Simulation summary

Ni-Rh-Ir compound Ni2RhIr2 (space group C2/m) by PBEsol, at 300 K with vibrations → volume at 300 K with vibrations by PBEsol 12.65 Å³ per atom